When oxygen at the nitrogen position (O_N) in antiperovskite Fe3PdN (12.5% O-doped) is calculated with GGA-PBE, the density of states N(E) averaged over approximately E_F ± 0.4 eV is 0.829 states/eV per atom, the spin polarisation near the Fermi level is -66.31 %, the net spin magnetic moment per cell is 65.68 μB and the maximum site-projected spin moment is 2.614 μB.
We ran r²SCAN on YTh3 (space group Pm-3m) and found that its density of states N(E) averaged over approximately E_F ± 0.4 eV is 1.516 states/eV per atom.
We ran revPBE on niobium at the zirconium position (Nb_Zr) in ZrCo2 (space group Fd-3m) (on 1 of 8 sublattice sites) and found that its density of states N(E) averaged over approximately E_F ± 0.4 eV is 1.222 states/eV per atom.
We ran vdW-DF-cx on neutral interstitial nitrogen (N_i) in WV6N7 (space group R-3) (28-atom supercell) and found that its density of states N(E) averaged over approximately E_F ± 0.4 eV is 0.505 states/eV per atom.
When ordered Hf0.5Zr0.25Ti0.25N (space group P2/m) is calculated with SCAN, the density of states N(E) averaged over approximately E_F ± 0.4 eV is 0.384 states/eV per atom.
When the (001) surface of Sc2Pt (space group Pnma) (12.4 Å film) is calculated with GGA-PBEsol, the density of states N(E) averaged over approximately E_F ± 0.4 eV is 1.048 states/eV per atom.
When bismuth at the tungsten position (Bi_W) (site 1 of 7) in TaW7N8 (space group Pm) (on 1 of 14 sublattice sites) is calculated with GGA-PBEsol (remark: doubtful: the cell isn't fully relaxed), the density of states N(E) averaged over approximately E_F ± 0.4 eV is 0.327 states/eV per atom.
When spinel Co2CuS4 is calculated with TPSS, the density of states N(E) averaged over approximately E_F ± 0.4 eV is 0.488 states/eV per atom.